First-principles data

Calculations on a free-standing 2.38 nm thick (0001) film of Co [P63/mmc] (12 atomic layers, 300 K, current along [1-100]) with RPBE on rescaled PBEsol geometries (remark: not checked against measurements) yield a ballistic conductance per unit width for a Fermi level shift of -0.2 eV of 32.1 G₀/nm, a ballistic conductance per unit width for a Fermi level shift of -0.1 eV of 32.2 G₀/nm, a ballistic conductance per unit width for a Fermi level shift of +0.1 eV of 33.9 G₀/nm and a ballistic conductance per unit width for a Fermi level shift of +0.2 eV of 36.0 G₀/nm.